First-principles data

Q: What does harmonic transition-state theory on optB88-vdW//rev-vdW-DF2 give for the reaction SiClF* → SiF* + Cl* on Si-terminated ZrSi2(021) (axes c < a < b) (remark: the same calculation in rev-vdW-DF2 missed its lab check on barriers; the barrier may be too low, as DFT didn't follow the whole path; the saddle is mainly another motion than the bond's breaking)?
A: The log10 of the forward rate constant in s⁻¹ (200 °C) is 9.1, the log10 of the forward rate constant in s⁻¹ (300 °C) is 9.7, the log10 of the forward rate constant in s⁻¹ (400 °C) is 10.0 and the log10 of the backward rate constant in s⁻¹ (300 °C, per site at unit coverages) is 4.1.

Q: What does G₀W₀@r2SCAN + r2SCAN relaxation energies give for substitutional B on the O site (B_O) in cubic La2O3 (remark: r2SCAN misplaces the host's 4f levels; an unsure finite-size correction; the host's gap may be too narrow; not converged with the cell's size; not checked against measurements)?
A: The transition level above valence band (+5/+4) is 2.70 eV.

Task: estimate the TASK result for defect complex of an oxygen vacancy and an added chlorine atom near the a-HfO2/a-SiO2 heterointerface (1.2 Å into the a-HfO2 from interface 1) (remark: one site in one model; shallow levels aren't counted; includes a wider rearrangement of the stack).
Answer: stable charge with the Fermi level at the VBM of amorphous HfO2 1 e and stable charge with the Fermi level at the CBM of amorphous HfO2 -1 e

Task: estimate the r²SCAN result for the recoil ejection of HfCl from the surface of amorphous HfO2 with 6.7 OH per nm², then with OH replaced by Cl at 0.8 per nm² (COM kick to HfCl along the outward normal, 6 Hf-O bonds to slab, group's Hf at depth 2.19 Å from topmost atom, A_cell = 1.19 nm², T = 0 K) (remark: a learned potential made the glass; on a coarse k-mesh that may miss the band edges).
Answer: computed band gap of the slab (before the kick) 4.30 eV